half-Heusler AuMnSb was studied in r2SCAN meta-GGA, where its average Bader charge of Mn equals 0.99 e, its average Bader charge of Au equals -1.05 e and its average Bader charge of Sb equals 0.06 e.
Within r2SCAN meta-GGA, Zn2Ir4Sr3 (space group C2/m, #12) is found to have a N_4d(EF) of Sr in states/(eV·Sr atom) of 0.24, a N_5d(EF) of Ir in states/(eV·Ir atom) of 1.03 and a N_3d(EF) of Zn in states/(eV·Zn atom) of 0.017.
Ti2AlCa3Si3O14F (space group P-1, #2) was studied in r2SCAN meta-GGA, where its average Bader volume of Ca equals 11.8 Å^3, its average Bader volume of Al equals 3.2 Å^3, its average Bader volume of Ti equals 6.7 Å^3, its average Bader volume of Si equals 2.8 Å^3, its average Bader volume of O equals 14.2 Å^3 and its average Bader volume of F equals 11.4 Å^3.
MgKP (space group P4/nmm, #129) was studied in GW (G₀W₀@r²SCAN), where its calculated smallest direct gap equals 2.97 eV, its Z(VBM) equals 0.76 and its quasiparticle weight at the conduction band minimum equals 0.80.
Ra3Al2Ge2 (space group Immm) was studied in r2SCAN meta-GGA, where its ε1 at 633 nm equals 7.6 and its imaginary part of the dielectric function at 633 nm equals 16.
Within r²SCAN+rVV10, BaSnP2 (space group I-42d) is found to have an effective mass of holes in the a–b plane of 0.68 m0 and a c-axis hole effective mass of 0.24 m0.
Within r²SCAN+U, U2Tl5Br12 (space group C2/m, #12) is found to have a 6s-projected electron count per Tl site in the occupied bands of 2.0, an occupied Tl 6s band centre relative to EF of -4.01 eV, a 6p-projected electron count per Tl site in the occupied bands of 0.8, a 6d-projected electron count per U site in the occupied bands of 2.0, a 5f-projected electron count per U site in the occupied bands of 3.0 and an occupied U 5f band centre relative to EF of -1.06 eV.
Within r2SCAN meta-GGA, K2ZnP2O7 (space group P42/mnm) is found to have a bulk modulus B of 52 GPa.
Within r²SCAN+rVV10 shifted to the HSE06 gap, Cs3TlCa2Br9 (space group P-3m1) is found to have a calculated absorption threshold measured from the band-gap energy of 0.17 eV, an E_onset (direct absorption, α = 10/μm) of 0.85 eV, an α_direct at λ = 589 nm of 0.12 per μm and a photovoltaic efficiency limit of a 0.5 μm film from direct optical transitions of 4.7 %.
Within r2SCAN meta-GGA, Ir5RhNb2 (space group Pbam, #55) is found to have an average Bader charge of Nb of 1.65 e, an average Bader charge of Rh of -0.32 e and an average Bader charge of Ir of -0.60 e.
Within r²SCAN+rVV10, In2MgCuTe4 (space group I-42m, #121) is found to have an average Bader volume of Cu of 17.6 Å^3, an average Bader volume of Mg of 8.0 Å^3, an average Bader volume of In of 27.1 Å^3 and an average Bader volume of Te of 46.5 Å^3.
Mn4GeS8 (space group F222, #22) was studied in r²SCAN shifted to the HSE06 gap, where its calculated absorption threshold measured from the band-gap energy equals 0.10 eV, its E_onset (direct absorption, α = 10/μm) equals 1.49 eV, its α_direct at λ = 589 nm equals 12 per μm and its photovoltaic efficiency limit of a 0.5 μm film from direct optical transitions equals 28.9 %.
Cs3ScNp2Se6 (space group C2/m) was studied in r²SCAN+rVV10, where its net magnetic moment μ equals 0.67 μB/atom.
Within r²SCAN+U, AlFeF6 (space group P-31c, #163) is found to have an elastic stiffness C11 of 103 GPa, an elastic stiffness C12 of 16.7 GPa, an elastic stiffness C13 of 38.1 GPa, an elastic stiffness C33 of 169 GPa, an elastic stiffness C44 of 78.6 GPa and an elastic stiffness C15 of -8.9 GPa.
InZn2Sr3 (space group Cmmm, #65) was studied in r2SCAN meta-GGA, where its calculated VBM–CBM gap equals 0.00 eV.
Al2ScY4 (space group R-3m, #166) was studied in r2SCAN meta-GGA, where its 4d-projected electron count per Y site in the occupied bands equals 2.1, its occupied Y 4d band centre relative to EF equals -1.28 eV, its 3d-projected electron count per Sc site in the occupied bands equals 1.7, its occupied Sc 3d band centre relative to EF equals -1.02 eV, its 3p-projected electron count per Al site in the occupied bands equals 2.6 and its occupied Al 3p band centre relative to EF equals -1.70 eV.
InAlCl4 (space group Pnma) was studied in r²SCAN+rVV10, where its 5s-projected electron count per In site in the occupied bands equals 2.0, its centroid of the occupied In 5s PDOS (E_VBM = 0) equals -1.51 eV, its 5p-projected electron count per In site in the occupied bands equals 0.6, its 3p-projected electron count per Al site in the occupied bands equals 1.5, its 3p-projected electron count per Cl site in the occupied bands equals 5.4 and its centroid of the occupied Cl 3p PDOS (E_VBM = 0) equals -2.44 eV.
Within r2SCAN meta-GGA, AuSmGe (space group P63mc, #186) is found to have an elastic stiffness C11 of 186 GPa, an elastic stiffness C12 of 84.0 GPa, an elastic stiffness C13 of 72.1 GPa, an elastic stiffness C33 of 92.1 GPa and an elastic stiffness C44 of 53.9 GPa.
Within r²SCAN+rVV10, Ca2PtSb (space group P21/m) is found to have a R(450 nm) of 46 %, a R(550 nm) of 47 %, a R(633 nm) of 46 % and a R(650 nm) of 45 %.
Ir8La3Ca (space group R3m, #160) was studied in r2SCAN meta-GGA, where its elastic stiffness C11 equals 269 GPa, its elastic stiffness C12 equals 147 GPa, its elastic stiffness C13 equals 138 GPa, its elastic stiffness C33 equals 276 GPa, its elastic stiffness C44 equals 55.0 GPa and its elastic stiffness C14 equals -11.5 GPa.
Within r²SCAN+rVV10, AgLaSrSe2S (space group Cmcm, #63) is found to have a pressure derivative of the band gap of -33.5 meV/GPa, a calculated bandgap volume deformation potential αV of 1.72 eV, a calculated hydrostatic deformation potential of the lowest direct gap (dE/d ln V) of 0.98 eV and an incompressibility K of 51.3 GPa.
Within r2SCAN meta-GGA, Ga5Ag2 (space group C2/m, #12) is found to have a color coordinate L* of 91, an a* of 1, a CIELAB b* of 1 and a CIE 1976 a,b chroma of 1.
Within r2SCAN meta-GGA, PtPd6Fe5 (space group Immm, #71) is found to have a N_3d(EF) of Fe in states/(eV·Fe atom) of 0.75, a N_4d(EF) of Pd in states/(eV·Pd atom) of 0.23 and a N_5d(EF) of Pt in states/(eV·Pt atom) of 0.43.
Within r2SCAN meta-GGA, GaTiCu2 (space group F-43m, #216) is found to have an average Bader charge of Cu of -0.40 e, an average Bader charge of Ti of 1.28 e and an average Bader charge of Ga of -0.48 e.